Computed values

We ran MACE-MPA-0 (machine-learned potential) on Mg3SbBi (space group P3m1) (+1.6% (0001) biaxial strain) and found that its volume per atom is 28.6 Å^3/atom.
When HfV2CN2 (space group P3m1) is calculated with PBE, the volume per atom is 9.9 Å^3/atom.
When La2FeAlO6 (space group P4/mmm) is calculated with CHGNet 0.3.0 (machine-learned potential), the Hill-averaged shear modulus G_H is 80.08 GPa, the VRH-averaged elastic modulus E is 208.1 GPa, the c11 is 280.2 GPa, the c12 is 127.8 GPa, the c13 is 119.9 GPa and the c33 is 260.5 GPa.
When Ni4MgO5 (space group P4/mmm) is calculated with PBE+U, the volume per atom is 9.4 Å^3/atom.
When SnPbSr2O6 (space group I4/m) is calculated with PBEsol (remark: doubtful: it includes the strain energy of another functional's geometry), the formation energy is -2.04 eV/atom.
When Pt7PdGeSi7 (space group Pm) (-0.75% uniaxial strain along [001]) is calculated with PBEsol, the electronic density of states near the Fermi level (within about 0.4 eV) is 0.262 states/eV per atom, the E_strain is 0.459 meV per atom and the σ_uniaxial (tensile > 0) is -1.318 GPa.
We ran PBEsol on Al5NP3As (space group Imm2) and found that its formation energy is -0.57 eV/atom.
We ran PBE on Ga5YN6 (space group C2/m) (remark: doubtful) and found that its directionally averaged hole effective mass (harmonic mean) is 0.647 mₑ.
We ran PBEsol on ordered Ba0.5Ca0.5TiO3 (space group P4/mmm) and found that its c33 is 334.1 GPa, its c44 is 89.06 GPa, its Poisson's ratio (Voigt–Reuss–Hill average) is 0.264, its v_L (polycrystal) is 7.902 km s⁻¹, its speed of sound (shear waves, polycrystal) is 4.477 km s⁻¹ and its Debye temperature (elastic) is 647.4 K.
We ran PBE on ordered Hf0.25Zr0.25Ti0.5IrSi (space group Pm) ([100], [010] shear strain component = +4.5%) and found that its average nearest-neighbor distance ⟨d_NN⟩ is 2.509 angstrom, its shortest Ir nearest-neighbour distance is 2.393 angstrom and its longest Ir bond length in the first coordination shell is 2.522 angstrom.
When TiPbSr2O6 (space group P4mm) is calculated with LDA, the directionally averaged hole effective mass (harmonic mean) is 1.463 mₑ.
We ran r2SCAN on MoZrHf2N4 (space group P4mm) (at 2 gigapascals) and found that its volume per atom is 11.3 Å^3/atom.
When Li2Fe2PAs (space group P4mm) (spins alternating (110) planes) is calculated with PBE, the theoretical E_gap is 0.00 eV.
We ran PBE+U on VCuAg6F12 (space group R-3) and found that its cell parameter a is 9.863 angstrom and its unit-cell edge length c is 11.21 angstrom.
We ran PBEsol on ordered Si0.5Ge0.5 (space group Cm) and found that its volume per atom is 21.4 Å^3/atom.
When tetragonal PbTiO3 (space group P4mm) is calculated with HSE06, the theoretical smallest valence-to-conduction band gap at the same k-point is 3.907 eV.